Simulation summary

1. In2AlCrO6 (R3, No. 146): r²SCAN+U mean phonon frequency ⟨ω⟩ for In atoms 175 cm-1, mean phonon frequency ⟨ω⟩ for Al atoms 394 cm-1, mean phonon frequency ⟨ω⟩ for Cr atoms 321 cm-1, mean phonon frequency ⟨ω⟩ for O atoms 469 cm-1